Computed values

r²SCAN gives the (310) surface of Ba16LaAg8Sc7O32 [I4/mmm] an E_surf of 0.89 J/m^2.
r2SCAN+rVV10, harmonic predicts that rock-salt lead selenide (element: Pb) has a lowest Γ-point optical phonon frequency (r2SCAN, negative if imaginary) of 44 cm⁻¹, an ω_max(Γ) (r2SCAN, no LO-TO splitting) of 44 cm⁻¹, a lowest cell-doubling phonon frequency (r2SCAN, negative if imaginary) of 35 cm⁻¹, a max. imag. phonon freq. (r2SCAN, listed as negative, 0 if none) of 0 cm⁻¹, an upper limit of the r2SCAN phonon spectrum of 156 cm⁻¹ and a mean vibrational frequency from the r²SCAN functional of 82 cm⁻¹. In experiments on PbSe (Fm-3m), the zone-centre TO phonon is 43.6 cm⁻¹ (far-infrared reflection).
HSE06 with spin-orbit coupling predicts that Ag8ZrTe6 [R-3] has a bandgap calculated using HSE06 with SOC of 0.22 eV and an E_inv (HSE06, negative for inverted bands) of 0.22 eV.
r²SCAN predicts that Y₆Se₃S₂ [R3̄m] has a V/N of 24.1 Å^3/atom.